* B1 YbTe: r2SCAN, corrected for spin-orbit coupling formation energy -1.8 eV/atom